First-principles data

Crystal; Space group; Case; Method; Remark; Result
SrCa8Mg4 intermetallic; C2/m; Hf on the Ca site (14-fold site), substitution level 1/16; HSE06 hybrid DFT; -; density of states within about 0.4 eV of the Fermi level 0.844 states/eV per atom
NbWV2S8 (niobium tungsten vanadium sulfide); P3m1; -; HSE06+D3(BJ); -; "density of states within about 0.4 eV of the Fermi level 0.103 states/eV per atom; spin polarisation near the Fermi level -20.66 %; largest spin moment on one atom 1.111 μB"
Re3TaS4Te4; R3m; -; DFT (PBEsol); -; density of states within about 0.4 eV of the Fermi level 0.415 states/eV per atom
MgZnSn; Cmc21; Ga substituting for Zn, 1 in 8; r2SCAN meta-GGA; -; density of states within about 0.4 eV of the Fermi level 0.259 states/eV per atom
YSc2AlC; P4/mmm; neutral Y vacancy, 30-atom cell; BEEF-vdW; -; density of states within about 0.4 eV of the Fermi level 0.593 states/eV per atom
MnFe5Ni6 intermetallic; P4/mmm; Pt on the Ni site (site 2 of 3), Pt doping level: 16.7%; SOGGA; -; "density of states within about 0.4 eV of the Fermi level 0.924 states/eV per atom; spin polarisation near the Fermi level -17.20 %; net spin moment of the cell 18.12 μB; largest spin moment on one atom 2.638 μB"
AlIn5As3Sb3; Amm2; -; r2SCAN meta-GGA; doubtful: this method may have relaxed the cell to another structure than the given one; density of states within about 0.4 eV of the Fermi level 0.358 states/eV per atom
Y3SnTe2 (yttrium tin telluride); C2/c; Se on the Te site (site 2 of 2), substitution level 1/12; HSE06 hybrid DFT; -; density of states within about 0.4 eV of the Fermi level 0.271 states/eV per atom
SrNiSnGe2; I4mm; -; HSE06 hybrid DFT; -; density of states within about 0.4 eV of the Fermi level 0.303 states/eV per atom
cubic perovskite BaNbO3; Pm-3m; -; LAK; -; density of states within about 0.4 eV of the Fermi level 0.260 states/eV per atom
AgCu6; I4/mmm; Li substituting for Ag, 1 in 5; DFT-LDA; -; density of states within about 0.4 eV of the Fermi level 0.275 states/eV per atom
IrBi3O7 (iridium bismuth oxide); Cmcm; Cl on the O site (site 2 of 4), substitution level 1/28; r2SCAN meta-GGA; -; density of states within about 0.4 eV of the Fermi level 0.336 states/eV per atom
MgPtSn; F-43m; -; mBEEF; -; density of states within about 0.4 eV of the Fermi level 0.415 states/eV per atom
LaIrRhSb2 (lanthanum iridium rhodium antimonide); P4/nmm; -; DFT (PBEsol); -; density of states within about 0.4 eV of the Fermi level 0.635 states/eV per atom
Mg3Zr4 intermetallic; P63/m; Sn on the Mg site, substitution level 1/12; DFT-LDA; -; density of states within about 0.4 eV of the Fermi level 0.851 states/eV per atom
PdIn; Pm-3m; -; DFT-LDA; -; density of states within about 0.4 eV of the Fermi level 0.347 states/eV per atom
FeGa5 intermetallic; I4/mcm; -; r2SCAN meta-GGA; -; "density of states within about 0.4 eV of the Fermi level 0.417 states/eV per atom; spin polarisation near the Fermi level -31.43 %; largest spin moment on one atom 1.697 μB"
Zr2Hf6C4N; C2/m; -; r2SCAN+SOC; doubtful: the average over energy may be far from the value at the Fermi level itself, and can even change the other way; density of states within about 0.4 eV of the Fermi level 0.341 states/eV per atom
Ca3CuIn3Si2 (calcium copper indium silicide); P31m; -; r2SCAN meta-GGA; -; density of states within about 0.4 eV of the Fermi level 0.237 states/eV per atom
Sn3AsTe2; P-1; Se on the Te site, substitution level 1/12; HSE06 hybrid DFT; -; density of states within about 0.4 eV of the Fermi level 0.366 states/eV per atom
Au5Cu intermetallic; P-62m; Ag on the Au site (next to 9 Au and 3 Cu), substitution level 1/30; r2SCAN+rVV10; -; density of states within about 0.4 eV of the Fermi level 0.314 states/eV per atom
YNi4In intermetallic; F-43m; neutral In monovacancy, simulation box of 24 atoms; DFT-LDA; -; density of states within about 0.4 eV of the Fermi level 0.856 states/eV per atom
Y5Ge3 (yttrium germanide); P63/mcm; -; HSE06 hybrid DFT; -; density of states within about 0.4 eV of the Fermi level 0.395 states/eV per atom
Ba3Mg2Al7 intermetallic; C2/m; -; DFT (PBEsol); -; density of states within about 0.4 eV of the Fermi level 0.442 states/eV per atom